Computed values

## Al6Re (space group Cmcm), randomly placed Re atoms on Al sites, 6.1 per 100 lattice sites, or 7% of the Al sites
DFT-PBEsol results
remark: the perfect host distorts too; many defects may have changed form on relaxing
typical Re–Re NN distance: 2.69 Å
typical nearest-neighbor distance from Re to Al: 2.52 Å
typical Al–Al NN distance: 2.68 Å